HISS+SOC gives tetragonal BeCd₄S₅ in I4̄ (at 1 GPa) a computed band-gap energy of 3.1 eV.

HSE06 hybrid DFT predicts that K4Ba4AsP3 in P-43m has a computed band-gap energy of 1.7 eV.